Simulation summary

3C-carborundum (F-43m, no. 216), scandium dopant on a silicon site (Sc_Si), charge state -1, free-carrier scattering neglected, defect concentration 1 × 10²⁰ cm⁻³ | PBEsol (partly with r2SCAN force constants) + T-matrix and Boltzmann transport (remark: the same calculation in r2SCAN missed its lab check on dopants that give free carriers; from a small supercell, whose images affect the defect strongly) | average defect scattering rate of 2 THz phonons from mass contrast alone: 0.029 ns⁻¹ | average defect scattering rate of 3 THz phonons from mass contrast alone: 0.17 ns⁻¹ | average defect scattering rate of 4 THz phonons from mass contrast alone: 0.68 ns⁻¹ | average defect scattering rate of 6 THz phonons from mass contrast alone: 7.1 ns⁻¹ | average defect scattering rate of 8 THz phonons from mass contrast alone: 40 ns⁻¹ | average defect scattering rate of 12 THz phonons from mass contrast alone: 24 ns⁻¹
rhombohedral IGZO (R3m, no. 160), chromium dopant on a gallium site (Cr_Ga), modeled as ordered, net defect charge +1 e, 2S = 2, defects at 1 × 10²⁶ m⁻³, scattering by free carriers omitted | HSE06 (partly with r2SCAN force constants) + T-matrix and Boltzmann transport (remark: the same calculation in r2SCAN missed its lab check on dopants that give free carriers; leaves out scattering by the defect's spin or reorientation; the real, disordered material conducts heat much less well) | average defect scattering rate of 0.5 THz phonons from mass contrast alone: 0.00034 ns⁻¹ | average defect scattering rate of 1 THz phonons from mass contrast alone: 0.0053 ns⁻¹ | average defect scattering rate of 1.5 THz phonons from mass contrast alone: 0.027 ns⁻¹ | average defect scattering rate of 2 THz phonons from mass contrast alone: 0.081 ns⁻¹ | average defect scattering rate of 3 THz phonons from mass contrast alone: 0.13 ns⁻¹ | average defect scattering rate of 4 THz phonons from mass contrast alone: 0.83 ns⁻¹
cubic boron monoarsenide, silicon dopant on a boron site (Si_B), charge state +1, free-carrier scattering neglected, defect concentration 1 × 10²⁰ cm⁻³ | HSE06 (partly with r2SCAN force constants) + T-matrix and Boltzmann transport (remark: the same calculation in r2SCAN missed its lab check on dopants that give free carriers) | average defect scattering rate of 1.5 THz phonons from mass contrast alone: 0.012 ns⁻¹ | average defect scattering rate of 2 THz phonons from mass contrast alone: 0.039 ns⁻¹ | average defect scattering rate of 3 THz phonons from mass contrast alone: 0.25 ns⁻¹ | average defect scattering rate of 4 THz phonons from mass contrast alone: 1.3 ns⁻¹ | average defect scattering rate of 6 THz phonons from mass contrast alone: 3.3 ns⁻¹ | average defect scattering rate of 8 THz phonons from mass contrast alone: 0.87 ns⁻¹
zinc-blende boron monophosphide, antimony dopant on a boron site (Sb_B), charge state +2, free-carrier scattering neglected, defect concentration 1 × 10²⁰ cm⁻³ | HSE06 (partly with r2SCAN force constants) + T-matrix and Boltzmann transport (remark: the same calculation in r2SCAN missed its lab check on dopants that give free carriers; from a small supercell, whose images affect the defect strongly) | average defect scattering rate of 1.5 THz phonons from mass contrast alone: 0.53 ns⁻¹ | average defect scattering rate of 2 THz phonons from mass contrast alone: 2.0 ns⁻¹ | average defect scattering rate of 3 THz phonons from mass contrast alone: 21 ns⁻¹ | average defect scattering rate of 4 THz phonons from mass contrast alone: 290 ns⁻¹ | average defect scattering rate of 6 THz phonons from mass contrast alone: 120 ns⁻¹ | average defect scattering rate of 8 THz phonons from mass contrast alone: 76 ns⁻¹
zinc-blende aluminum monophosphide (F-43m, no. 216), tin dopant on an aluminum site (Sn_Al), charge state +1, free-carrier scattering neglected, defect concentration 1 × 10²⁰ cm⁻³ | HSE06 (partly with r2SCAN force constants) + T-matrix and Boltzmann transport (remark: the same calculation in r2SCAN missed its lab check on dopants that give free carriers) | average defect scattering rate of 1 THz phonons from mass contrast alone: 0.49 ns⁻¹ | average defect scattering rate of 1.5 THz phonons from mass contrast alone: 3.8 ns⁻¹ | average defect scattering rate of 2 THz phonons from mass contrast alone: 27 ns⁻¹ | average defect scattering rate of 3 THz phonons from mass contrast alone: 200 ns⁻¹ | average defect scattering rate of 4 THz phonons from mass contrast alone: 70 ns⁻¹ | average defect scattering rate of 6 THz phonons from mass contrast alone: 55 ns⁻¹
C (Fd-3m), Sc on C's site, charge -1, no free-carrier scattering, 1e20 defects/cm³ | HSE06 (partly with r2SCAN force constants) + T-matrix and Boltzmann transport (remark: the same calculation in r2SCAN missed its lab check on dopants that give free carriers; from a small supercell, whose images affect the defect strongly) | average defect scattering rate of 4 THz phonons from mass contrast alone: 0.36 ns⁻¹ | average defect scattering rate of 6 THz phonons from mass contrast alone: 2.4 ns⁻¹ | average defect scattering rate of 8 THz phonons from mass contrast alone: 12 ns⁻¹ | average defect scattering rate of 12 THz phonons from mass contrast alone: 240 ns⁻¹ | average defect scattering rate of 16 THz phonons from mass contrast alone: 120 ns⁻¹ | average defect scattering rate of 24 THz phonons from mass contrast alone: 71 ns⁻¹
beta-Si3N4 (P63/m), As on Si's site, charge -1, As relaxed off the site, like an interstitial beside a vacancy, no free-carrier scattering, 1e20 defects/cm³ | PBEsol (partly with r2SCAN force constants) + T-matrix and Boltzmann transport (remark: the same calculation in r2SCAN missed its lab check on dopants that give free carriers; this method makes the pure crystal's conductivity far too high) | average defect scattering rate of 2 THz phonons from mass contrast alone: 0.51 ns⁻¹ | average defect scattering rate of 3 THz phonons from mass contrast alone: 3.8 ns⁻¹ | average defect scattering rate of 4 THz phonons from mass contrast alone: 12 ns⁻¹ | average defect scattering rate of 6 THz phonons from mass contrast alone: 95 ns⁻¹ | average defect scattering rate of 8 THz phonons from mass contrast alone: 65 ns⁻¹ | average defect scattering rate of 12 THz phonons from mass contrast alone: 49 ns⁻¹
indium monophosphide, lithium dopant on an indium site (Li_In), charge state -2, free-carrier scattering neglected, defect concentration 1 × 10²⁰ cm⁻³ | PBEsol (partly with r2SCAN force constants) + T-matrix and Boltzmann transport (remark: the same calculation in r2SCAN missed its lab check on dopants that give free carriers; the change in the bonds probably reaches beyond the atoms calculated) | average defect scattering rate of 0.5 THz phonons from mass contrast alone: 0.049 ns⁻¹ | average defect scattering rate of 1 THz phonons from mass contrast alone: 0.87 ns⁻¹ | average defect scattering rate of 1.5 THz phonons from mass contrast alone: 5.7 ns⁻¹ | average defect scattering rate of 2 THz phonons from mass contrast alone: 28 ns⁻¹ | average defect scattering rate of 3 THz phonons from mass contrast alone: 240 ns⁻¹
zinc monoxide, gold dopant on a zinc site (Au_Zn), off-centre Au configuration, q = -1, n_def = 1 × 10^20 cm^-3, phonon–electron scattering omitted | r2SCAN + T-matrix and Boltzmann transport (remark: this method missed its lab check on dopants that give free carriers) | average defect scattering rate of 1.5 THz phonons from mass contrast alone: 10 ns⁻¹ | average defect scattering rate of 2 THz phonons from mass contrast alone: 85 ns⁻¹ | average defect scattering rate of 3 THz phonons from mass contrast alone: 29 ns⁻¹ | average defect scattering rate of 4 THz phonons from mass contrast alone: 26 ns⁻¹
zinc-blende AlAs (F-43m), Sb on As's site, neutral, 1e20 defects/cm³ | HSE06 (partly with r2SCAN force constants) + T-matrix and Boltzmann transport (remark: the same calculation in r2SCAN missed its lab check) | average defect scattering rate of 0.5 THz phonons from mass contrast alone: 0.0064 ns⁻¹ | average defect scattering rate of 1 THz phonons from mass contrast alone: 0.12 ns⁻¹ | average defect scattering rate of 1.5 THz phonons from mass contrast alone: 0.94 ns⁻¹ | average defect scattering rate of 2 THz phonons from mass contrast alone: 6.3 ns⁻¹ | average defect scattering rate of 3 THz phonons from mass contrast alone: 25 ns⁻¹ | average defect scattering rate of 4 THz phonons from mass contrast alone: 16 ns⁻¹
diamond cubic Si (Fd-3m), Ga on Si's site, charge -1, no free-carrier scattering, 1e20 defects/cm³ | HSE06 (partly with r2SCAN force constants) + T-matrix and Boltzmann transport (remark: the same calculation in r2SCAN missed its lab check on dopants that give free carriers) | average defect scattering rate of 1 THz phonons from mass contrast alone: 0.062 ns⁻¹ | average defect scattering rate of 1.5 THz phonons from mass contrast alone: 0.37 ns⁻¹ | average defect scattering rate of 2 THz phonons from mass contrast alone: 1.5 ns⁻¹ | average defect scattering rate of 3 THz phonons from mass contrast alone: 28 ns⁻¹ | average defect scattering rate of 4 THz phonons from mass contrast alone: 75 ns⁻¹ | average defect scattering rate of 6 THz phonons from mass contrast alone: 36 ns⁻¹
corundum-type gallium sesquioxide, tin dopant on a gallium site (Sn_Ga), charge state +1, free-carrier scattering neglected, defect concentration 1 × 10²⁰ cm⁻³ | HSE06 (partly with r2SCAN force constants) + T-matrix and Boltzmann transport (remark: the same calculation in r2SCAN missed its lab check on dopants that give free carriers) | average defect scattering rate of 1.5 THz phonons from mass contrast alone: 0.15 ns⁻¹ | average defect scattering rate of 2 THz phonons from mass contrast alone: 0.60 ns⁻¹ | average defect scattering rate of 3 THz phonons from mass contrast alone: 7.8 ns⁻¹ | average defect scattering rate of 4 THz phonons from mass contrast alone: 30 ns⁻¹ | average defect scattering rate of 6 THz phonons from mass contrast alone: 22 ns⁻¹ | average defect scattering rate of 8 THz phonons from mass contrast alone: 22 ns⁻¹